Computed values

BaSrMn2O6 (P4/mmm, no. 123) | PBE (remark: not the ground state) | mean atomic volume: 12.1 Å^3/atom
CaLaNi2O6 (Fm-3m, no. 225) | r2SCAN (remark: doubtful: it includes the strain energy of another functional's geometry) | formation energy from the elements: -2.16 eV/atom
GaScAl2O6 (R3, no. 146), biaxial ε∥ = -2%, (0001) plane | PBEsol | energy difference ΔE with respect to the unstrained lattice: 12.52 meV per atom | direction-averaged in-plane stress σip (positive for tension): -10.47 GPa
W4S3Se5 (Cm, no. 8), Cm ordering, 45% unlike pairs | r2SCAN+D3(BJ) | configurational energy relative to the ordered Cm structure containing 50% unlike pairs: 0.842 meV per atom
AuBiSeTe (R3m) | PBEsol (remark: doubtful) | D(E) averaged from about 0.2 eV below to about 0.2 eV above EF: 0.035 states/eV per atom
InVSe4 (P2/m, no. 10), shear strain of +3% between the [001] and [010] directions | LDA | D(E) averaged from about 0.2 eV below to about 0.2 eV above EF: 0.575 states/eV per atom | maximum local spin moment: 0.000 μ_B
NiAs-type BiNi (P63/mmc) | PBEsol | D(E) averaged from about 0.2 eV below to about 0.2 eV above EF: 0.659 states/eV per atom | average Fermi velocity: 5.794 10⁵ m/s
Co3Au (Pm-3m, no. 221), uniaxial strain ε = +3% along [111] | PBEsol | D(E) averaged from about 0.2 eV below to about 0.2 eV above EF: 1.075 states/eV per atom | average Fermi velocity: 3.221 10⁵ m/s | electron spin polarization in an energy window around EF: -74.58 % | maximum local spin moment: 1.802 μ_B | energy difference ΔE with respect to the unstrained lattice: 11.30 meV per atom | stress along the uniaxial loading direction (positive for tension): 9.703 GPa